Computed values

When melt-quenched amorphous La0.77Zr0.23O1.615 is calculated with r2SCAN with HSE06's shift (remark: a learned potential made the glass), the calculated Tauc gap is 5.10 eV and the refractive index at 633 nm is 2.091.